Within RPBE, Ir5Th2B4 (010) in Fmmm (remark: on the Th2Ir side of (010), next to Ir and Th) is found to have a dissociation barrier of adsorbed N2 (RPBE) of 0.87 eV, a RPBE dissociative adsorption energy of N2 (adjacent fragments) of -1.52 eV and a RPBE energy of the N2 dissociation transition state relative to the gas-phase molecule and clean surface of -0.004 eV.